DFT results

According to DFT (PBE), TiW (#65) (-0.8% equibiaxial strain in (010)) has a DOS within ~0.2 eV of EF of 1.373 states/eV per atom, an average Fermi velocity of 4.041 10⁵ m/s, an energy difference ΔE with respect to the unstrained lattice of 2.280 meV per atom and a mean in-plane stress (negative in compression) of -2.415 GPa. According to PET-OMAD-S (machine-learned potential), MgCd5As4 (P-42m) has a formation energy from the elements of 0.02 eV per atom. According to optB88-vdW, Al4PN3 (#8) has a volume of 13.0 Å^3/atom. At the SevenNet-l3i5 (machine-learned potential) level, PbSi5C5Sn (#6) shows a formation energy from the elements of 0.20 eV per atom. At the hybrid DFT (HSE06) level, InGa2N3 (Imm2) shows a calculated band gap Eg of 1.85 eV. According to DFT (LDA), ordered Ta0.25Nb0.75P (#5) (remark: doubtful: it includes the strain energy of another functional's geometry) has a formation energy from the elements of -1.11 eV per atom. According to DFT (r2SCAN), Li2CdMn3O8 (#166) (+3% equibiaxial strain in (11-20)) has a net magnetization of 0.64 μ_B/atom. According to DFT (LDA), ordered Ta0.75Nb0.25C (#25) (under uniaxial strain of +1.5% in the [001] direction) has a DOS within ~0.2 eV of EF of 0.802 states/eV per atom, an energy difference ΔE with respect to the unstrained lattice of 3.665 meV per atom and a σ_uniaxial (tensile > 0) of 6.963 GPa.